First-principles data

* Ti₂InC (P6₃/mmc), neutral carbon vacancy, 32-atom supercell, elemental reference states: r2SCAN meta-GGA (remark: doubtful: it includes the strain energy of another functional's geometry) defect formation energy 3.60 eV
* In4GaAs2Sb3 (Cm): DFT (PBEsol) bulk modulus B 48 GPa
* SiGe (Pmma): RPBE calculated largest E_g near the Fermi energy 0.435 eV, calculated electronic gap between occupied and empty levels 0.435 eV; vs expt.: Si0.5Ge0.5 (alloy, amorphous): optical gap 1.43 eV (film, hydrogenated a-Si,Ge:H, about 50 at.% Ge, magnetron sputtered, Tauc plot)
* ScGaAlInO6 (R3): BLYP m_e* 0.37 m_0